Simulation summary

rhombohedral As2Sb2S3Se3 (#160) | TM (remark: doubtful: it includes the strain energy of another functional's geometry) | energy of formation -0.17 eV/atom
hexagonal La2PdCuGe2 (#187) | LAK | volume 23.7 Å³/atom
tetragonal sodium bismuth disulfide (#141) | DFT (PBEsol) | volume 22.9 Å³/atom
cubic Y2AgSn (#225) | r2SCAN-L | energy of formation -0.52 eV/atom
tetragonal Ti2Ru4AgAl3 (#99) | DFT (PBEsol) | energy of formation -0.61 eV/atom
rhombohedral NaLi2MoF6 (#148), +3% uniaxial deformation along [0001] | DFT (LDA) | net moment 0.30 μB/atom
VAlO3 (R-3) | CHGNet 0.3.0 (machine-learned potential) (remark: without LO-TO splitting) | top optical phonon 602 cm-1
HfV3B8 (P6/mmm) | DFT (PBEsol) | bulk modulus 288 GPa